silicon telluride in P-31m was studied in r²SCAN+rVV10, where its number of electrons in occupied 3p states per Si atom equals 2.5, its number of electrons in occupied 5s states per Te atom equals 1.8, its barycentre of the filled part of the Te 5s band referenced to the Fermi energy equals -11.35 eV, its number of electrons in occupied 5p states per Te atom equals 4.1 and its barycentre of the filled part of the Te 5p band referenced to the Fermi energy equals -3.07 eV. Within r²SCAN+U, RaNi3V2O8(OH)2 in R-3m is found to have a number of electrons in occupied 1s states per H atom of 0.3 and a centre of gravity of the occupied H 1s states with respect to the top of the valence band of -7.01 eV. Ba<sub>2</sub>Rh<sub>3</sub>IrO<sub>12</sub> in R3m was studied in DFT-r2SCAN, where its number of electrons in occupied 5p states per Ba atom equals 5.9, its barycentre of the filled part of the Ba 5p band referenced to the Fermi energy equals -11.89 eV, its number of electrons in occupied 4d states per Rh atom equals 6.8, its barycentre of the filled part of the Rh 4d band referenced to the Fermi energy equals -3.73 eV, its number of electrons in occupied 5d states per Ir atom equals 6.1 and its barycentre of the filled part of the Ir 5d band referenced to the Fermi energy equals -5.07 eV. Within r²SCAN+rVV10, C<sub>4</sub>H<sub>11</sub>N<sub>2</sub>O<sub>6</sub>P in P2<sub>1</sub> is found to have a number of electrons in occupied 2p states per C atom of 2.3, a centre of gravity of the occupied C 2p states with respect to the top of the valence band of -5.16 eV, a number of electrons in occupied 1s states per H atom of 0.6, a centre of gravity of the occupied H 1s states with respect to the top of the valence band of -5.55 eV, a number of electrons in occupied 3p states per P atom of 1.5 and a centre of gravity of the occupied P 3p states with respect to the top of the valence band of -5.04 eV. Within DFT-r2SCAN, La<sub>4</sub>Zn<sub>2</sub>GaAl in R-3m is found to have a number of electrons in occupied 4s states per Ga atom of 1.2, a barycentre of the filled part of the Ga 4s band referenced to the Fermi energy of -5.78 eV, a number of electrons in occupied 4p states per Ga atom of 2.2, a barycentre of the filled part of the Ga 4p band referenced to the Fermi energy of -1.20 eV, a number of electrons in occupied 3p states per Al atom of 2.2 and a barycentre of the filled part of the Al 3p band referenced to the Fermi energy of -1.24 eV. Within DFT-r2SCAN, HfRuPtCu in Pmmm is found to have a number of electrons in occupied 5d states per Hf atom of 3.0, a barycentre of the filled part of the Hf 5d band referenced to the Fermi energy of -3.13 eV, a number of electrons in occupied 4d states per Ru atom of 7.5, a barycentre of the filled part of the Ru 4d band referenced to the Fermi energy of -1.98 eV, a number of electrons in occupied 5d states per Pt atom of 8.9 and a barycentre of the filled part of the Pt 5d band referenced to the Fermi energy of -3.73 eV. Sc<sub>5</sub>Pt<sub>6</sub>In in Immm was studied in DFT-r2SCAN, where its number of electrons in occupied 5p states per In atom equals 2.4 and its barycentre of the filled part of the In 5p band referenced to the Fermi energy equals -3.68 eV. Ca<sub>2</sub>Pt<sub>4</sub>AlSn<sub>3</sub> in P-4m2 was studied in DFT-r2SCAN, where its number of electrons in occupied 5p states per Sn atom equals 3.0 and its barycentre of the filled part of the Sn 5p band referenced to the Fermi energy equals -3.55 eV. Within r²SCAN+rVV10, C<sub>14</sub>H<sub>18</sub>N<sub>2</sub>O<sub>4</sub>S in P-1 is found to have a number of electrons in occupied 2p states per N atom of 3.3, a centre of gravity of the occupied N 2p states with respect to the top of the valence band of -5.33 eV, a number of electrons in occupied 3p states per S atom of 1.7 and a centre of gravity of the occupied S 3p states with respect to the top of the valence band of -7.41 eV. La<sub>2</sub>MgPd<sub>4</sub>As<sub>3</sub> in P-4m2 was studied in DFT-r2SCAN, where its number of electrons in occupied 5d states per La atom equals 2.1, its barycentre of the filled part of the La 5d band referenced to the Fermi energy equals -2.56 eV, its number of electrons in occupied 4f states per La atom equals 0.2, its barycentre of the filled part of the La 4f band referenced to the Fermi energy equals -2.02 eV, its number of electrons in occupied 4d states per Pd atom equals 9.3 and its barycentre of the filled part of the Pd 4d band referenced to the Fermi energy equals -3.35 eV. Within r²SCAN+U, BaYZn3CoO7 in Cmc21 is found to have a number of electrons in occupied 3d states per Co atom of 6.8, a centre of gravity of the occupied Co 3d states with respect to the top of the valence band of -4.59 eV, a number of electrons in occupied 2p states per O atom of 5.2 and a centre of gravity of the occupied O 2p states with respect to the top of the valence band of -2.56 eV. C4O4N4Cl2 in P21/c was studied in r²SCAN+rVV10, where its number of electrons in occupied 2p states per C atom equals 2.1, its centre of gravity of the occupied C 2p states with respect to the top of the valence band equals -5.95 eV, its number of electrons in occupied 2p states per O atom equals 4.1, its centre of gravity of the occupied O 2p states with respect to the top of the valence band equals -4.56 eV, its number of electrons in occupied 2p states per N atom equals 2.6 and its centre of gravity of the occupied N 2p states with respect to the top of the valence band equals -6.28 eV. TaNiAs<sub>2</sub> in P-3m1 was studied in DFT-r2SCAN, where its number of electrons in occupied 5d states per Ta atom equals 4.2, its barycentre of the filled part of the Ta 5d band referenced to the Fermi energy equals -3.00 eV, its number of electrons in occupied 3d states per Ni atom equals 8.8, its barycentre of the filled part of the Ni 3d band referenced to the Fermi energy equals -2.41 eV, its number of electrons in occupied 4s states per As atom equals 1.6 and its barycentre of the filled part of the As 4s band referenced to the Fermi energy equals -11.95 eV. Within r²SCAN+rVV10, Cs<sub>3</sub>AgHg<sub>2</sub>Cl<sub>8</sub> in P-3m1 is found to have a number of electrons in occupied 3p states per Cl atom of 5.7 and a centre of gravity of the occupied Cl 3p states with respect to the top of the valence band of -2.10 eV. Within DFT-r2SCAN, Nb<sub>2</sub>Pd<sub>9</sub>Ga in P4/mmm is found to have a number of electrons in occupied 4d states per Nb atom of 4.0, a barycentre of the filled part of the Nb 4d band referenced to the Fermi energy of -3.71 eV, a number of electrons in occupied 4d states per Pd atom of 9.2, a barycentre of the filled part of the Pd 4d band referenced to the Fermi energy of -3.82 eV, a number of electrons in occupied 4s states per Ga atom of 1.3 and a barycentre of the filled part of the Ga 4s band referenced to the Fermi energy of -6.87 eV. Within r²SCAN+U, MgSnVF<sub>6</sub> in P-31c is found to have a number of electrons in occupied 5s states per Sn atom of 1.9, a centre of gravity of the occupied Sn 5s states with respect to the top of the valence band of -5.38 eV, a number of electrons in occupied 5p states per Sn atom of 0.6, a centre of gravity of the occupied Sn 5p states with respect to the top of the valence band of -7.07 eV, a number of electrons in occupied 3d states per V atom of 3.4 and a centre of gravity of the occupied V 3d states with respect to the top of the valence band of -0.77 eV.